- amorphous InGaZnO4 cooled from the melt at 270 K/ps, O atom (bonded to 3 In; 3.48 Å from the defect) at an O vacancy (charge +2; the missing O was bonded to 3 In and 1 Ga; nearest metals In at 2.0 Å, In at 2.2 Å, Ga at 2.8 Å, In at 2.8 Å and In at 3.5 Å): LAK on r²SCAN geometries (remark: such values missed their lab check; a learned potential made the glass; the structure isn't a minimum in HSE06; includes a lasting rearrangement of the glass) electric quadrupole coupling constant C_Q of the O-17 nucleus 3.53 MHz
- monoclinic hafnia, complex of a S atom occupying an O lattice site and an O-site vacancy, at the energy minimum of the migration path: HSE06 (remark: a rival form or path lies close; not checked against measurements) relaxation volume for q = +2, E_F at the VBM 8.1 Å3, Ω_rel for q = +2 with E_F at the conduction-band minimum 8.2 Å3
- tBuCOOH adsorbed on Ru(0001), with a quarter layer of O in hcp hollows (2×2), coverage 0.99 per nm², intact: r²SCAN+rVV10 d_min(O_ads-Ru_surf) 2.11 Å, H-bond distance (shortest), adsorbate O-H donor, H···O acceptor 1.62 Å, maximum change in C–O bond length upon adsorption -0.052 Å, maximum change in O–H bond length upon adsorption 0.035 Å
- OH-terminated α-cristobalite SiO2(101) with 4.9 single Si-OH groups per nm², band of the O-H stretch of OH bonded to Si (one mode per cell) at the reacting site after the step O-H* + SiH3(NiPr2) → O-SiH3* + HNiPr2, 1.6 nm² per periodic cell: rev-vdW-DF2 (remark: the product may have lower forms) mean bond distance of the stretching bonds 0.973 Å
- bare amorphous Al2O3, etch step HCl(g) → Cl (on 1 Al) + H (on 1 O) (HCl splitting its H-Cl bond, starting over Al and O), 1.11 nm² cell: HSE06-D3(BJ)//r²SCAN+rVV10 (remark: one patch of a glass that a learned potential made) calculated electronic band gap of the thin slab prior to the step, with surface states included 5.36 eV, E_HOMO − E_vac of the slab before reaction -8.05 eV, vacuum-referenced lowest unoccupied eigenvalue of the slab prior to the step -2.69 eV, calculated thin-slab energy gap with the products still on the surface, taking surface states into account 5.39 eV
- OH/H-terminated Si(100)-(2×1) (one of each per dimer, all OH on the same side of the dimer row), C atom (in C9H24HfN3; bonded to 3 H and C; one of 3 alike) of the adsorbed product of the step O-H* + Hf(NEtMe)4 → O-Hf(NEtMe)3* + HNEtMe, surface coverage 0.85 nm⁻²: r²SCAN+rVV10 (remark: the product may have lower forms) d_C-H 1.09 Å, bond distance R(C–C) 1.52 Å, z coordinate relative to the highest non-hydrogen atom of the slab without adsorbate 2.2 Å
- the reaction HF* → F* + H* on Mo(110) precovered with 7.1 F per nm², 1.12 nm² cell: harmonic transition-state theory on optB88-vdW//rev-vdW-DF2 (remark: the same calculation in rev-vdW-DF2 missed its lab check on clean surfaces' barriers; any barrier to entering the layer is left out) log10(reaction probability per collision from the gas) at 300 °C, site blocking by the layer ignored -3.5